Q: What does PET-OMat-S (machine-learned potential) give for orthorhombic RuCuAl in No. 74?
A: The energy of formation is -0.1 eV per atom.

Task: estimate the SevenNet-0 (machine-learned potential) result for CuAgSi4As6 in Cm.
Answer: energy of formation 0.0 eV per atom

Q: What does SevenNet-0 (machine-learned potential) give for TiRhCoPb in F-43m (remark: not the ground state)?
A: The energy of formation is -0.2 eV per atom.

Q: What does MACE-MPA-0 (machine-learned potential) give for monoclinic Pd8AuGe2 in No. 12?
A: The energy of formation is -0.3 eV per atom.

Q: What does PET-MAD-S 1.6 (machine-learned potential) give for trigonal PbGe3C2 in No. 156?
A: The energy of formation is 0.8 eV per atom.

Q: What does GGA-PBEsol give for orthorhombic Sn2CSi5 in No. 35?
A: The energy of formation is 0.3 eV per atom.

Q: What does r²SCAN give for Au2O in Imma (remark: doubtful)?
A: The energy of formation is 0.2 eV per atom.

Task: estimate the SevenNet-0 (machine-learned potential) result for orthorhombic Ba4CuAuSi6 in No. 42.
Answer: energy of formation -0.5 eV per atom

Task: estimate the MACE-MPA-0 (machine-learned potential) result for Mn2Ag2AsS6 in C2/c.
Answer: energy of formation -0.3 eV per atom

Task: estimate the GGA-PBEsol result for Mg2ZnSnSe4 in Pmm2.
Answer: energy of formation -0.8 eV per atom

Q: What does r²SCAN give for monoclinic Hg3STe2 in No. 5 (C2 order with 48% unlike pairs)?
A: The energy of formation is -0.2 eV per atom.

Q: What does SevenNet-l3i5+D3(BJ) (machine-learned potential) give for rhombohedral Cd5Zn2Se2Te5 in No. 160?
A: The energy of formation is -0.4 eV per atom.

Task: estimate the PET-MAD-S 1.6 (machine-learned potential) result for Pb4SSe2Te in P4mm.
Answer: energy of formation -0.6 eV per atom

Q: What does r²SCAN give for rhombohedral Sr4IrAg3 in No. 166?
A: The energy of formation is -0.2 eV per atom.

Q: What does r²SCAN give for tetragonal dihafnium silicide (Hf2Si) in No. 140?
A: The energy of formation is -0.8 eV per atom.
In experiments on it, the formation enthalpy is -188.3 kJ/mol, or -0.6505 eV/atom.

Task: estimate the SevenNet-0 (machine-learned potential) result for cubic BaTaO3 in No. 221.
Answer: energy of formation -2.9 eV per atom

Task: estimate the HSE result for tetragonal BaRuPF in No. 129 (remark: doubtful: it includes the strain energy of another functional's geometry).
Answer: energy of formation -2.2 eV per atom

Q: What does PET-OMat-S (machine-learned potential) give for orthorhombic CuHg2GaSe4 in No. 40?
A: The energy of formation is -0.3 eV per atom.

Q: What does r2SCAN+rVV10 give for rhombohedral Ag2SnWO6 in No. 146 (remark: doubtful: it includes the strain energy of another functional's geometry)?
A: The energy of formation is -1.5 eV per atom.

Q: What does HSE give for cubic AgMnF3 in No. 221 (remark: doubtful: it includes the strain energy of another functional's geometry)?
A: The energy of formation is -2.1 eV per atom.

Task: estimate the optB88-vdW result for Mn2Co3Si in P63/mmc (remark: doubtful: it includes the strain energy of another functional's geometry).
Answer: energy of formation -0.1 eV per atom

Task: estimate the SevenNet-l3i5 (machine-learned potential) result for NbRu3O8 in C2/m.
Answer: energy of formation -1.4 eV per atom

Q: What does SG4 give for monoclinic Ta9Ir in No. 12?
A: The energy of formation is -0.2 eV per atom.

Task: estimate the SCAN result for hexagonal InAl3Te4 in No. 186 (remark: doubtful: it includes the strain energy of another functional's geometry).
Answer: energy of formation -0.4 eV per atom

Q: What does PET-OMat-S (machine-learned potential) give for tetragonal Ni4AgAl5 in No. 123?
A: The energy of formation is -0.5 eV per atom.

Q: What does LDA give for trigonal In2NiAu3Sn3 in No. 156 (remark: doubtful: it includes the strain energy of another functional's geometry)?
A: The energy of formation is -0.1 eV per atom.

Task: estimate the N12 result for tetragonal FePt4PdSb in No. 123 (remark: doubtful: it includes the strain energy of another functional's geometry).
Answer: energy of formation -0.2 eV per atom

Q: What does GGA-PBEsol give for Ba2TlNbO6 in Fm-3m?
A: The energy of formation is -2.4 eV per atom.

Task: estimate the GGA-PBEsol result for NaYPo2 in R-3m.
Answer: energy of formation -1.1 eV per atom

Q: What does PET-OMat-S (machine-learned potential) give for monoclinic Ga4N2PSb in No. 8 (remark: doubtful: it includes the strain energy of another functional's geometry)?
A: The energy of formation is 0.2 eV per atom.

Q: What does r2SCAN+rVV10 give for Rh2Cu2Zn in R-3m?
A: The energy of formation is 0.0 eV per atom.

Task: estimate the rVV10 result for trigonal Ga7AlSe8 in No. 156.
Answer: energy of formation -0.6 eV per atom